Ca4ReN4 (P-1) was studied in DFT (PBEsol), where its B0 equals 100 GPa.